First-principles data

## silicon(IV) oxide (space group P4₁2₁2, tetragonal), α-cristobalite type, uniaxial-stress tension in the [110] direction, remaining stresses relaxed
r2SCAN results
remark: past the first instability in r2SCAN
bond distance r_Si–O (bond with the largest elongation, ε_tensile = 7.5%): 1.613 Å
bond distance r_Si–O (bond with the largest elongation, ε_tensile = 10%): 1.613 Å
bond distance r_Si–O (bond with the largest elongation, ε_tensile = 12.5%): 1.614 Å
bond distance r_Si–O (bond with the largest elongation, ε_tensile = 13.1%): 1.614 Å
bond distance r_Si–O (bond with the largest elongation, ε_tensile = 13.8%): 1.614 Å
bond distance r_Si–O (bond with the largest elongation, ε_tensile = 14.4%): 1.615 Å